formula	space group	system	theory	remark	mean electron mass [m_e]
orthorhombic SrHgGeSe₄	Ama2	at 3 GPa	HLE16	-	0.59
Sc5In2N7	C2/m	C2/m order with 38% unlike pairs	DFT-r2SCAN	-	0.48
monoclinic YScSe₂O₆F₂	Pm	+1.6% biaxial strain in the (010) plane	TASK	doubtful	1.98
andalusite (Al₂SiO₅)	-	-	DFT-r2SCAN	-	0.46
pyrite-type GeN₂	-	-	DFT-r2SCAN	-	0.51
KTiSe2	C2/c	on the lattice of RbTiSe2	DFT-PBEsol	doubtful: the gap is so narrow that the bands may be inverted	1.65
rhombohedral strontium tin zirconium oxide (SrSnZr₂O₆)	R3	at 4 GPa	MS-B86bl	-	0.75
rhombohedral C₁₂H₁₂CrO₆	R3	-	r2SCAN+D3(BJ)	doubtful: the result may have an error that comes from the set-up or the analysis	5.33
1T-HfS2	P-3m1	+1% uniaxial strain along [0001]	HSE12	-	0.58
YTaN2O	Pmc21	at 10 GPa	DFT-r2SCAN	-	1.14
triclinic C₆Al₂Cl₁₀N₂S₄	P1̄	-	r2SCAN+D4	doubtful	2.14
orthorhombic silver gallium oxide (AgGaO₂)	Pna2₁	-1% biaxial strain in the (100) plane	DFT-r2SCAN	-	0.24
triclinic C₂F₆Hg₂O₆S₂	P1̄	at 6 GPa	HSE06+D3(BJ)	doubtful	4.35
Ca2NCl	R-3m	-	DFT (LDA)	-	0.55
monoclinic C₁₀H₁₈	P2₁/c	at 2 GPa	r2SCAN+D3(BJ)	doubtful	1.73
rhombohedral C₃H₁₂AlN	R3m	-	DFT (LDA)	-	1.40
Sb2SeS2	-	sheet, +3% biaxial strain in its plane	DFT-PBEsol	-	0.22
orthorhombic KTlCdSnTe₄	I222	-	DFT-PBEsol	doubtful	0.25
orthorhombic Se	C222₁	-	r2SCAN+D3(BJ)	doubtful: it relaxed to a cell whose proportions differ from the given one's by over 8%	0.66
triclinic C₁₀H₁₄N₄NiO₁₀	P1̄	at 6 GPa	HSEsol	-	3.60
AgS2TaO7	Cmcm	-0.8% biaxial strain in the (100) plane	r2SCAN+D3(BJ)	doubtful	2.07
BN	Fmm2	+3% shear strain between [100] and [010]	DFT (LDA)	-	0.45
C2H4Sb4	Cc	-	MS-B86bl	-	0.47
triclinic Bi₂SO₅	P1	at 5 GPa	DFT-r2SCAN	-	0.56